Computed values

With PBEsol+SOC, we obtain for Mn2HfWO8 [Cmmm] a net magnetic moment of 0.67 μB per atom.
Calculations on tetragonal Ti$_{5}$Se$_{4}$ [I4/m] with DFT (r2SCAN) yield a volume of 18.2 Å³ per atom.
When unstrained TeO2 (phase not stated) is measured, the refractive index is 2.26 (single crystal, at 630 nm, anomalous Bragg diffraction geometry). Calculations on γ-tellurium dioxide (-1% uniaxial strain along [001]) with HSE06+BSE yield a reflectance at 589 nm of 16.38 % and a refractive index at 589 nm of 2.360.
Calculations on monoclinic AuPt$_{5}$ [C2/m] (at 16 GPa) with DFT (r2SCAN) yield an elastic Debye temperature of 244.1 K.
Calculations on tetragonal Pb$_{3}$MgS$_{4}$ [P4/mmm] (+3% biaxial strain in the (001) plane) with optB86b-vdW yield a calculated band gap of 0.47 eV.
With hybrid DFT (HSE06), we obtain for trigonal BeCd$_{2}$Se$_{2}$Te [P3m1] (on the lattice of BeZn2Se2Te) a calculated smallest direct gap of 2.387 eV and a hole mass (harmonic mean over directions) of 0.305 m_e.
With hybrid DFT (HSE06), we obtain for NaTiSe4 [P21/c] (+3% biaxial strain in the (010) plane, other dimensions held) a calculated band gap of 1.89 eV.
Calculations on orthorhombic PdCo$_{2}$PtGe$_{2}$ [Amm2] (at 1.5 GPa) with DFT (PBEsol) yield a longest distance from Ge to its first shell of neighbours of 2.925 Å and a change in volume of -0.793 %.
With DFT (r2SCAN), we obtain for tetragonal Co$_{4}$Cu$_{3}$ [I4/mmm] a density of 9.050 g/cm³, a mean distance to the nearest neighbour of 2.466 Å, a lattice constant a of 2.508 Å, a lattice constant c of 24.88 Å and a mean distance from the Cu site to its 12 nearest neighbours of 2.529 Å.
Calculations on trigonal WV$_{3}$S$_{2}$Se$_{6}$ [P3m1] with rev-vdW-DF2 yield a net magnetic moment of 0.20 μB per atom.
Calculations on triclinic Se$_{2}$S [P1] (-3.6% biaxial strain in the (001) plane) with N12-SX yield a calculated band gap of 2.36 eV.
Calculations on monoclinic AuCu$_{3}$Sn$_{4}$ [C2/m] (-2.4% biaxial strain in the (100) plane) with DFT (r2SCAN) yield a lattice constant a of 12.63 Å, a lattice constant b of 4.119 Å, a lattice constant c of 7.081 Å, a density of 9.361 g/cm³, a mean distance to the nearest neighbour of 2.613 Å and a shortest distance from Sn to its first shell of neighbours of 2.627 Å.
With hybrid DFT (HSE06), we obtain for cubic BaCa$_{3}$O$_{4}$ [Pm$\bar{3}$m] (on the lattice of SrCa3O4) a calculated smallest direct gap of 3.489 eV, a shear modulus (Hill average) of 70.49 GPa, a Young's modulus (Hill average) of 181.5 GPa, an elastic constant C12 of 78.39 GPa, an elastic constant C44 of 57.36 GPa and a transverse speed of sound in a polycrystal of 3.955 km/s.
Calculations on hexagonal YFe$_{2}$C$_{6}$ [P6/mmm] (on the lattice of YFe2O6) with SCAN+rVV10 yield a calculated band gap of 0.00 eV.
With hybrid DFT (HSE06), we obtain for monoclinic niobium diphosphide (NbP$_{2}$) [C2/m] (+2% biaxial strain in the (001) plane) a calculated band gap of 0.00 eV.
Calculations on orthorhombic Ga$_{5}$Sb$_{2}$AsS$_{3}$ [Pmm2] with DFT (r2SCAN) yield a formation energy of -0.48 eV per atom.
With TM, we obtain for orthorhombic Mg$_{5}$Sc$_{3}$ [Cmmm] a density of states within about 0.2 eV of the Fermi level of 0.834 states/eV per atom.
With GAM, we obtain for tetragonal Co$_{2}$NiSn [P4/mmm] an elastic constant C12 of 157.2 GPa, an elastic constant C13 of 97.60 GPa, an elastic constant C33 of 173.9 GPa, an elastic constant C44 of 117.6 GPa, a largest spin moment on one atom of 1.617 μB and a Poisson's ratio (Hill average) of 0.327.
With DFT (LDA), we obtain for Hf3TiS8 [R-3m] a hole mass (harmonic mean over directions) of 0.298 m_e.
With vdW-DF-cx, we obtain for Sc4Au3Cu [P4/mmm] a density of states within about 0.2 eV of the Fermi level of 0.748 states/eV per atom.
Calculations on monoclinic Ba$_{4}$Sn$_{2}$As$_{5}$ [P2/m] with DFT (PBEsol) yield a formation energy of -0.74 eV per atom.
With r²SCAN+D3(BJ), we obtain for CaSbS3 [R-3] a hole mass (harmonic mean over directions) of 1.849 m_e.
With DFT (r2SCAN), we obtain for orthorhombic Lu$_{3}$Si$_{5}$N$_{9}$O [Pbcm] a hole mass (harmonic mean over directions) of 0.961 m_e.
Calculations on Cs2BaCd2Se4 [C2/m] with hybrid DFT (HSE06) yield a density of 4.816 g/cm³, a mean distance to the nearest neighbour of 2.950 Å, a lattice constant a of 17.51 Å, a lattice constant b of 4.544 Å, a lattice constant c of 8.737 Å and a β of the conventional cell of 110.5 °.